At the PBEsol level, an ordered alloy with P on 1 of 8 N sites in TiN (Fm-3m) (neutral Ti8N7P cell of symmetry Fm-3m, in tension along [100], other stresses relaxed) shows a true stress in tension at 1% strain of 5.02 GPa, a true stress in tension at 2.5% strain of 11.6 GPa, a true stress in tension at 5% strain of 20.1 GPa, a true stress in tension at 7.5% strain of 26.2 GPa, a true stress in tension at 10% strain of 30.2 GPa and a true stress in tension at 12.5% strain of 31.7 GPa.